Calculated properties

Q: What does r2SCAN + spin-orbit coupling give for Y2Sc4Te9 [P-3c1]?
A: The valence spin splitting is 0.00 meV, the valence spin splitting coefficient α is 0.00 eV Å, the conduction spin splitting is 0.00 meV and the conduction spin splitting coefficient α is 0.00 eV Å.

Q: What does r2SCAN+rVV10 shifted to the HSE06 gap give for Ba2CdO2Br2 [C2/m]?
A: The refractive index at long wavelengths is 1.90, the electronic permittivity is 3.62, the refractive index at 589 nm is 1.94, the birefringence at long wavelengths is 0.020, the birefringence at 589 nm is 0.022 and the Abbe number is 33.

Q: What does r2SCAN+rVV10 give for rhombohedral Rb₂ZnU₃S₈ [R3m]?
A: The magnetisation is 0.16 T.

Task: estimate the r2SCAN result for HfPdPt2 [P4/mmm].
Answer: nearest neighbours (Hf–Pt) 2.82 Å and nearest neighbours (Pd–Pt) 2.82 Å

Task: estimate the r2SCAN+rVV10 result for orthorhombic BPSe₄ [P222].
Answer: mean Bader basin volume (B) 6.8 Å³, mean Bader basin volume (P) 15.2 Å³ and mean Bader basin volume (Se) 30.7 Å³

Task: estimate the r2SCAN result for hexagonal YCrC₂ [P6₃/mmc].
Answer: interband ε2 (3 eV) 11 and interband ε2 (5 eV) 8.9

Q: What does r2SCAN+U shifted to the HSE06 gap give for rhombohedral NiZrF₆ [R-3]?
A: The refractive index at 589 nm (across c) is 1.51 and the refractive index at 589 nm (along c) is 1.52.

Task: estimate the r2SCAN result for tetragonal FrY(BH₄)₄ [I4₁/a].
Answer: quadrupole coupling size (B) 0.725 MHz and highest NQR line (B) 0.365 MHz